crystal, space group, system, functional, remark, result
Al(N(CH3)2)2(CH3O) adsorbed on Al-terminated Al3Ta(110), -, -, rev-vdW-DF2, -, zero-point energy change on adsorption 0.06 eV; work function change on adsorption (one adsorbate per 1.4 nm²) -0.98 eV; highest harmonic wavenumber of the adsorbate 3026 cm-1
"a-InGaZnO4 (low density, 5.53 g/cc)", -, "O atom (bonded to 1 Ga and 3 Zn at 1.87 to 2.07 Å), defect-free, quenched sample 7", r2SCAN, such values missed their lab check; a learned potential made the glass, quadrupole coupling C_Q of ¹⁷O -2.93 MHz; field-gradient asymmetry η 0.34
Ga16Co3Y4, P4/mmm, r2SCAN structure, HSE06 + Boltzmann transport with a constant mean free path, the same calculation in r2SCAN missed its lab check; so anisotropic that a polycrystal's value can lie far from the mean, apparent carrier density from the size of the mean Hall coefficient at 295 K 0.562 ×10²² cm⁻³; Hall mobility at 295 K per nm of mean free path 2.85 cm²/(V s)
Si3N4 glass, -, "reaction Si-N + NH3 → Si-NH2 + H-N of one molecule with one Si-N bond, at one 1.65 Å bond picked for a low transition state and for a low product, with the attacked Si bonded to 4 N, and the leaving N to 3 Si at angles of 118° and 132° to the bond", PBE0-D3(BJ) on r2SCAN+rVV10 geometries, "barely checked against measurements; a learned potential made the glass; probably about 0.2 eV too low, to judge by coupled cluster on molecules; the attacked bond doesn't fully break", transition-state energy (relative to the free gas and the empty glass) 0.41 eV; activation barrier (from the molecule's lowest state beside the bond) 1.32 eV
"amorphous SiO2 with 4.1 OH per nm², carrying the product of O-H* + Ru(dmpd)2 → O-Ru(dmpd)* + Hdmpd", -, "H2 adsorbed, 1.45 nm² cell, gas at 10 Pa", transition-state theory on r2SCAN+rVV10, not checked against measurements; one patch of a glass that a learned potential made; the precursor's own reaction is doubtful; the slab has a lower form, "log10 of the equilibrium fractional coverage by the intact molecule, ignoring reactions (250 °C) -5.5"
the aqueous equilibrium [Zr(OH)3(H2O)3]⁺ ⇌ [Zr(OH)4(H2O)2] + H⁺, -, -, ωB97M-V/SMD//B3LYP-D4 with no outer waters and a literature proton hydration energy, this method missed its lab check; the method's mean absolute error on like measurements is 4.1 log units, pKa at 25 °C 3.2; standard Gibbs energy of reaction at 25 °C 18.2 kJ/mol
"Mo-terminated A15 Mo3Si(100) with a flat, clean surface", -, primitive surface cell, r2SCAN, -, relaxation of the top interlayer spacing (negative if it contracts) -12.3 %
HfZrO4, Pc, "F on O's site next to interstitial H, polar orthorhombic phase, Hf and Zr in alternate (001) planes, charge -1, spin 1/2, on the O site with 1 Hf and 2 Zr at a mean 2.11 Å, about C1 symmetry, nucleus: Zr with 6 O at 2.12 to 2.48 Å, 1 F at 2.15 Å and 1 H at 2.16 Å, with the most spin", r2SCAN on HSE06 geometries, "hardly checked against measurements for such a metal; this charge is never the stable one; the orbital term is left out, and may be large; the isotropic part lacks core polarization; in a test radical the isotropic part was over 25% off the all-electron value", axial ⁹¹Zr hyperfine coupling b (A∥ = a + 2b) -10.4 MHz